## Si4 Ti3 V2 (space group P21/c), -0.75% (001) biaxial strain
r2SCAN meta-GGA results
density of states within about 0.4 eV of the Fermi level: 0.456 states/eV per atom
energy relative to the unstrained cell: 1.984 meV/atom
mean in-plane stress, positive in tension: -2.866 GPa

## L10 AuCu (space group P4/mmm), uniaxial strain ∥ [110]: +0.8%
HSE06 hybrid DFT results
density of states within about 0.2 eV of the Fermi level: 0.244 states/eV per atom